Calculated properties

Formula  Space group  Method  Calculated density [g/cc]  ΔE vs. competing phases [meV per atom]  Cohesion energy [eV atom⁻¹]
KLi2As  Pmmn, #59  DFT (r2SCAN)  2.28  -11  2.44